Computed values

1. amorphous Ga-Zn oxide (Ga:Zn = 1:5), O atom (neighbours Ga at 1.83 Å (which has 3 O), Zn at 1.91 Å (4 O), Zn at 1.95 Å (4 O); 2.39 Å from the defect) at an O vacancy (charge +1; the missing O was bonded to 1 Ga and 3 Zn; nearest metals Ga at 1.7 Å, Zn at 1.8 Å, Zn at 2.8 Å, Zn at 2.8 Å and Zn at 3.1 Å): HSE06 on r²SCAN geometries (remark: a learned potential made the glass; this form is never the stable one in HSE06) s-projected atomic spin population (PAW sphere) 0.006 electrons, p spin population ρ_p inside the atom's PAW sphere 0.050 electrons
2. gaseous TaCl4(NEtMe), name: tetrachloro(ethylmethylamido)tantalum: ωB97M-V//ωB97X-D3(BJ) tantalum 5d content of the orbital containing the added electron in the relaxed negative ion 74 %, chlorine 3p content of the orbital containing the added electron in the relaxed negative ion 16 %, proportion of the added electron's orbital lying outside the occupied shells of the free atoms at the optimized anion geometry 7 %, root-mean-square radius of the excess electron's orbital at the optimized anion geometry 1.7 Å
3. silicon-doped tetragonal Hf0.5Zr0.5O2 (P42/nmc) with 3.12% of cation sites taken by Si and 3.12% of O sites empty without charge compensation, fully relaxed, single Zr16Hf15SiO62 SQS: r²SCAN+rVV10 volume per cation site 32.99 Å3
4. c-diindium trioxide, interstitial copper (Cu(i)) diffusion, path: the lowest for long-range travel, charge +2: r2SCAN (remark: a rival form or path lies close; the supercell may bias an open shell's anisotropy; not checked against measurements) dE_m/dε for in-plane biaxial strain, (001) plane (ε > 0 in tension, min. over orientations) -63 meV/%, rate of change of the diffusion barrier with equibiaxial tensile strain in the (001) plane, highest value over orientations -32 meV/%, smallest signed change in migration barrier per unit tensile strain over all orientations, uniaxial stress along [110] -40 meV/%, (∂E_m/∂ε)_max over orientations, uniaxial stress along [110], tension positive -1 meV/%
5. hydroxylated wurtzite ZnO(0001) (5.6 bridging OH nm⁻²) after Cl substitution of 3.7 OH nm⁻², reaction OH(surface) + HCl(g) → Cl(surface) + H2O(g), A = 1.08 nm² per surface cell: HSE06//r²SCAN+rVV10 (remark: not checked against measurements; the polar slab has an unscreened field) mean reaction energy between zero coverage and this coverage -1.08 eV, average reaction energy from 1.9 per nm² to this coverage -0.98 eV
6. 3C-carborundum (F-43m), point defect N(i): r2SCAN (remark: this charge state isn't settled) nitrogen Bader net charge at a total defect charge of +1 -1.79 e
7. B2 ruthenium monosilicide: r²SCAN+rVV10//rev-vdW-DF2 formation energy per atom -0.66 eV/atom; vs expt.: RuSi (phase not stated): formation enthalpy = -84.5 kJ/mol (298 K)
8. gaseous CF2CCl: ωB97M-V//ωB97X-D3(BJ) (remark: not checked against measurements) adiabatic electron affinity (EA_a) 2.49 eV
9. rhombohedral BaTiO3 (R3m), B on O's site, in the growth that favours it most, with chemical potentials relative to the elements of -0.75 eV for B and -4.62 eV for O: r²SCAN with HSE06 band edges (remark: an unsure finite-size correction; not checked against measurements) E_f(q = +5, E_F = E_VBM) -13.05 eV, defect formation energy E^f for a mid-gap Fermi level -3.15 eV
10. gaseous Mo(NtBu)2(NMe2)2⁻, doublet, anion of: bis(tert-butylimido)bis(dimethylamido)molybdenum: ωB97X-D3(BJ) Mo partial atomic charge (Hirshfeld) 0.71 e, least positive Hirshfeld charge on one tert-butylimido ligand -0.51 e, most positive Hirshfeld charge on one tert-butylimido ligand -0.47 e, Hirshfeld partial charge on each N(CH3)2 ligand -0.37 e, Hirshfeld spin density on Mo 0.77, Hirshfeld spin population on each tert-butylimido ligand 0.03
11. amorphous Al2O3 with 7.2 OH per nm², reaction O-H* + MoOCl4 → O-MoOCl3* + HCl, 1.11 nm² cell, gas at 10 Pa: transition-state theory on HSE06-D3(BJ)//r²SCAN+rVV10 (remark: r2SCAN+rVV10 missed its lab check on sticking probabilities; one patch of a glass that a learned potential made; other bonds change too; the slab has a lower form) log10 of the reverse rate constant in s⁻¹ at 250 °C 7.3, decadic logarithm of the reaction probability per incident molecule at 250 °C 0.0
12. gas-phase ion-pair formation e⁻ + CF3OCF=CF2 → CF2CFO⁻ + CF3⁺ + e⁻, parent molecule: perfluoro(methyl vinyl ether): B2GP-PLYP-D3(BJ)//ωB97X-D3(BJ) (remark: not checked against measurements) thermochemical reaction threshold ΔE(0 K) 9.25 eV
13. gallium mononitride, N(i)–N(i), q = +1, S = 1/2, approximately C1 symmetry: DD-PBE0 on HSE06 geometries net spin magnetization summed over all Ga sites 0.07 electrons, net spin magnetization summed over all N sites 0.93 electrons
14. surface-bound H2 on (210)-oriented HfSi (silicon termination, axial lengths b < c < a): rev-vdW-DF2 minimum adsorbate–surface H–Hf distance 2.18 Å, d(H–H) in the adsorbate 0.79 Å
15. (21-30)-plane 180° domain wall of wz-Al0.583Sc0.417N, IDB*-type boundary kinked every 2½ cells, advancing by displacement of its kinks, a single 216-site random arrangement: r²SCAN+rVV10 (remark: not checked against measurements) domain wall energy per unit area 199 mJ/m²
16. gaseous SiF3(NMe2), name: (dimethylamino)trifluorosilane: binary-encounter-Bethe (BEB) theory on Hartree-Fock orbitals with an ωB97M-V threshold (remark: not checked against measurements) total electron-impact ionization cross section at 10 eV 0.0548 Å², total electron-impact ionization cross section at 12 eV 0.310 Å², total electron-impact ionization cross section at 15 eV 0.700 Å², total electron-impact ionization cross section at 20 eV 2.27 Å², total electron-impact ionization cross section at 30 eV 6.07 Å², total electron-impact ionization cross section at 50 eV 9.98 Å²
17. gallium monoarsenide (F-43m), interstitial He at the (111) extrinsic stacking fault, net charge 0 e: PBEsol on rescaled r²SCAN geometries (VASP) (remark: not checked against measurements) energy of segregation to the preferred site within or next to the fault (negative when segregation is favored) -0.173 eV
18. Cl abstraction from CuCl* by Al(N(CH3)2)2* to produce Cu* and Al(N(CH3)2)2Cl* on the Al-terminated θ-CuAl2(001) slab: RPBE//rev-vdW-DF2 (remark: the barrier may be too low, as DFT didn't follow the whole path) E_a relative to separately adsorbed reactants 0.45 eV
19. ScNi intermetallic (Pm-3m), cell and coordinates from the r²SCAN meta-GGA: r²SCAN + Boltzmann transport with a constant mean free path (remark: this method missed its lab check) 295 K ordinary Hall coeff. (low field, − for electrons, + for holes) -0.415 ×10⁻¹⁰ m³/C
20. gas-phase reaction MoF6 + Si(NH2)(OSiH3)3 → Mo(NH2)F5 + SiF(OSiH3)3, second reactant: a molecular model of an amino group on oxide; surface modeled: silicon oxynitride: ωB97X-D3(BJ) d(Mo–N) of the new bond in the first product 1.91 Å, Mayer bond order (MBO) of the newly formed Mo–N bond in the first product 1.37, Hirshfeld partial charge on the Mo atom of the first product 1.07 e, distance between the newly bonded Si and F atoms in the second product 1.58 Å, MBO(Si–F) for the new bond in the second product 1.22, Hirshfeld (stockholder) charge on the reaction-centre Si of the second product 0.63 e
21. Mo adatom on free-standing O-doped 1H-TaS2 monolayer (one upper-face S replaced by O): RPBE on rev-vdW-DF2 geometries (remark: the same calculation in r2SCAN+rVV10 missed its lab check) maximum binding energy over all sites, relative to the free atom (positive = bound) 4.62 eV, ΔE_TS for atom permeation, referenced to the gas-phase atom -1.82 eV, energy of the lowest-energy site referenced to the adatom on the pristine sheet -0.77 eV, energy difference between the penetration transition state and an adatom on the pristine sheet, positive if the transition state is higher 2.03 eV
22. ferroelectric orthorhombic hafnium(IV) oxide, Al(Hf)–H(i), ground-state structure at each charge state q: HSE06 (remark: not checked against measurements) Ω_rel at q = 0 -0.8 Å3, biaxial strain coefficient of the formation energy, (001) plane, tensile strain positive, charge state q = 0 35 meV/%, slope of defect formation energy vs. axial tensile strain, uniaxial stress in the [100] direction, q = 0 -58 meV/%
23. (101) face of alpha-cristobalite (SiO2) bearing 4.9 silicon-bonded CH3 groups per square nanometer, O atom (in O2; bonded to O, and to C of the surface) of reacted O2 (turned into CH3O2 (with CH3 from the slab, on Si)), adsorbate coverage of 0.61 per nm²: HSE06 ΔSCF on r²SCAN+rVV10 geometries (remark: not checked against measurements; other products may be lower; less sure, as electrons probably drifted into a level that the hole pulls down) O 1s CLS relative to O coordinated to 2 H in an isolated H2O molecule -0.97 eV
24. gaseous chd, name: 1,3-cyclohexadiene: binary-encounter-Bethe (BEB) theory on Hartree-Fock orbitals with an ωB97M-V threshold total electron ionization (EI) cross-section maximum 13.9 Å²